Task: estimate the r2SCAN+rVV10 result for tetragonal CdIn2GeAs4 (space group I-42m).
Answer: rms displacement along one axis at 0 K (Cd) 0.046 Å, rms displacement along one axis at 0 K (In) 0.042 Å, rms displacement along one axis at 0 K (Ge) 0.042 Å and rms displacement along one axis at 0 K (As) 0.043 Å

Task: estimate the DFT-r2SCAN result for Li3NbO4 (space group Pmn21).
Answer: rms displacement along one axis at 0 K (Li) 0.081 Å, rms displacement along one axis at 0 K (Nb) 0.037 Å and rms displacement along one axis at 0 K (O) 0.059 Å

Q: What does r2SCAN+U give for Na2CoCl4 (space group Pnma)?
A: The rms displacement along one axis at 0 K (Na) is 0.078 Å, the rms displacement along one axis at 0 K (Co) is 0.054 Å and the rms displacement along one axis at 0 K (Cl) is 0.067 Å.

Task: estimate the r2SCAN+rVV10 result for tetragonal Li2BeSiTe4 (space group I-4).
Answer: rms displacement along one axis at 0 K (Li) 0.096 Å, rms displacement along one axis at 0 K (Be) 0.073 Å, rms displacement along one axis at 0 K (Si) 0.051 Å and rms displacement along one axis at 0 K (Te) 0.043 Å

Q: What does DFT-r2SCAN give for PbFCl-type NdOCl?
A: The rms displacement along one axis at 0 K (Nd) is 0.032 Å, the rms displacement along one axis at 0 K (O) is 0.054 Å and the rms displacement along one axis at 0 K (Cl) is 0.057 Å.

Q: What does DFT-r2SCAN give for monoclinic KCr3S5 (space group C2/m)?
A: The rms displacement along one axis at 0 K (K) is 0.065 Å, the rms displacement along one axis at 0 K (Cr) is 0.042 Å and the rms displacement along one axis at 0 K (S) is 0.048 Å.

Q: What does DFT-r2SCAN give for BaBOF3 (space group P21/c)?
A: The rms displacement along one axis at 0 K (Ba) is 0.038 Å, the rms displacement along one axis at 0 K (B) is 0.053 Å, the rms displacement along one axis at 0 K (O) is 0.056 Å and the rms displacement along one axis at 0 K (F) is 0.065 Å.

Task: estimate the r2SCAN+U result for trigonal ordered Ba0.5Sr0.5Fe2O4 (space group P-31m).
Answer: rms displacement along one axis at 0 K (Ba) 0.044 Å, rms displacement along one axis at 0 K (Sr) 0.041 Å, rms displacement along one axis at 0 K (Fe) 0.041 Å and rms displacement along one axis at 0 K (O) 0.065 Å

Task: estimate the r2SCAN+rVV10 result for tetragonal CuSb2Xe4F20 (space group I-4).
Answer: rms displacement along one axis at 0 K (Cu) 0.047 Å, rms displacement along one axis at 0 K (Sb) 0.045 Å, rms displacement along one axis at 0 K (Xe) 0.046 Å and rms displacement along one axis at 0 K (F) 0.080 Å

Q: What does DFT-r2SCAN give for tetragonal TbRh2Ge2 (space group I4/mmm)?
A: The rms displacement along one axis at 0 K (Tb) is 0.036 Å, the rms displacement along one axis at 0 K (Rh) is 0.034 Å and the rms displacement along one axis at 0 K (Ge) is 0.037 Å.

Q: What does DFT-r2SCAN give for AgPd2(PO4)2 (space group Fddd)?
A: The rms displacement along one axis at 0 K (Ag) is 0.040 Å, the rms displacement along one axis at 0 K (Pd) is 0.035 Å, the rms displacement along one axis at 0 K (P) is 0.039 Å and the rms displacement along one axis at 0 K (O) is 0.058 Å.

Q: What does DFT-r2SCAN give for Sc5Sb3S (space group P63/mcm)?
A: The rms displacement along one axis at 0 K (Sc) is 0.048 Å, the rms displacement along one axis at 0 K (Sb) is 0.036 Å and the rms displacement along one axis at 0 K (S) is 0.048 Å.

Q: What does r2SCAN+rVV10 give for rhombohedral YI3 (space group R-3)?
A: The rms displacement along one axis at 0 K (Y) is 0.046 Å and the rms displacement along one axis at 0 K (I) is 0.049 Å.

Task: estimate the r2SCAN+U result for NiTa2Te2O10 (space group P-1).
Answer: rms displacement along one axis at 0 K (Ni) 0.041 Å, rms displacement along one axis at 0 K (Ta) 0.028 Å, rms displacement along one axis at 0 K (Te) 0.033 Å and rms displacement along one axis at 0 K (O) 0.056 Å

Task: estimate the r2SCAN+rVV10 result for orthorhombic Cs2HgSe2 (space group Pbam).
Answer: rms displacement along one axis at 0 K (Cs) 0.052 Å, rms displacement along one axis at 0 K (Hg) 0.046 Å and rms displacement along one axis at 0 K (Se) 0.054 Å

Task: estimate the DFT-r2SCAN result for wollastonite-1A (CaSiO3).
Answer: rms displacement along one axis at 0 K (Ca) 0.047 Å, rms displacement along one axis at 0 K (Si) 0.041 Å and rms displacement along one axis at 0 K (O) 0.058 Å

Q: What does r2SCAN+rVV10 give for trigonal Ba3OS2 (space group P-3m1)?
A: The rms displacement along one axis at 0 K (Ba) is 0.041 Å, the rms displacement along one axis at 0 K (O) is 0.082 Å and the rms displacement along one axis at 0 K (S) is 0.056 Å.

Task: estimate the r2SCAN+rVV10 result for rhombohedral Rb3Ag3P2 (space group R-3m).
Answer: rms displacement along one axis at 0 K (Rb) 0.056 Å, rms displacement along one axis at 0 K (Ag) 0.047 Å and rms displacement along one axis at 0 K (P) 0.056 Å

Q: What does DFT-r2SCAN give for tetragonal Sc11Ge10 (space group I4/mmm)?
A: The rms displacement along one axis at 0 K (Sc) is 0.047 Å and the rms displacement along one axis at 0 K (Ge) is 0.042 Å.

Task: estimate the r2SCAN+U result for orthorhombic BaCe2O4 (space group Pnma).
Answer: rms displacement along one axis at 0 K (Ba) 0.038 Å, rms displacement along one axis at 0 K (Ce) 0.033 Å and rms displacement along one axis at 0 K (O) 0.064 Å

Task: estimate the DFT-r2SCAN result for vanthoffite Na6Mg(SO4)4.
Answer: rms displacement along one axis at 0 K (Na) 0.070 Å, rms displacement along one axis at 0 K (Mg) 0.053 Å, rms displacement along one axis at 0 K (S) 0.044 Å and rms displacement along one axis at 0 K (O) 0.066 Å

Task: estimate the r2SCAN+rVV10 result for sulvanite Cu3NbTe4 (space group P-43m).
Answer: rms displacement along one axis at 0 K (Cu) 0.049 Å, rms displacement along one axis at 0 K (Nb) 0.035 Å and rms displacement along one axis at 0 K (Te) 0.038 Å

Q: What does r2SCAN+U give for CaMnGeO4 (space group Pnma)?
A: The rms displacement along one axis at 0 K (Ca) is 0.047 Å, the rms displacement along one axis at 0 K (Mn) is 0.046 Å, the rms displacement along one axis at 0 K (Ge) is 0.037 Å and the rms displacement along one axis at 0 K (O) is 0.057 Å.

Q: What does DFT-r2SCAN give for oP10-FeB4?
A: The rms displacement along one axis at 0 K (Fe) is 0.035 Å and the rms displacement along one axis at 0 K (B) is 0.053 Å.

Q: What does DFT-r2SCAN give for alpha-MgPd3 (space group I4/mmm)?
A: The rms displacement along one axis at 0 K (Mg) is 0.056 Å and the rms displacement along one axis at 0 K (Pd) is 0.037 Å.

Q: What does DFT-r2SCAN give for langasite-type Ba3Ga3NbSi2O14?
A: The rms displacement along one axis at 0 K (Ba) is 0.037 Å, the rms displacement along one axis at 0 K (Ga) is 0.038 Å, the rms displacement along one axis at 0 K (Nb) is 0.034 Å, the rms displacement along one axis at 0 K (Si) is 0.042 Å and the rms displacement along one axis at 0 K (O) is 0.060 Å.

Task: estimate the r2SCAN+rVV10 result for hexagonal SnSeS (space group P6_3mc).
Answer: rms displacement along one axis at 0 K (Sn) 0.040 Å, rms displacement along one axis at 0 K (Se) 0.044 Å and rms displacement along one axis at 0 K (S) 0.053 Å

Task: estimate the r2SCAN+rVV10 result for orthorhombic Cd2ZnTe2Se (space group Cmc2_1).
Answer: rms displacement along one axis at 0 K (Cd) 0.048 Å, rms displacement along one axis at 0 K (Zn) 0.051 Å, rms displacement along one axis at 0 K (Te) 0.042 Å and rms displacement along one axis at 0 K (Se) 0.045 Å

Task: estimate the r2SCAN+rVV10 result for Cs2PtCl4 (space group P4/mmm).
Answer: rms displacement along one axis at 0 K (Cs) 0.052 Å, rms displacement along one axis at 0 K (Pt) 0.040 Å and rms displacement along one axis at 0 K (Cl) 0.063 Å

Q: What does r2SCAN+rVV10 give for orthorhombic SrGa2Te4 (space group Cccm)?
A: The rms displacement along one axis at 0 K (Sr) is 0.050 Å, the rms displacement along one axis at 0 K (Ga) is 0.046 Å and the rms displacement along one axis at 0 K (Te) is 0.042 Å.

Task: estimate the DFT-r2SCAN result for LaSiP3 (space group P21/c).
Answer: rms displacement along one axis at 0 K (La) 0.037 Å, rms displacement along one axis at 0 K (Si) 0.049 Å and rms displacement along one axis at 0 K (P) 0.051 Å

Task: estimate the r2SCAN+U result for BiMnO3 (space group C2/c).
Answer: rms displacement along one axis at 0 K (Bi) 0.032 Å, rms displacement along one axis at 0 K (Mn) 0.038 Å and rms displacement along one axis at 0 K (O) 0.060 Å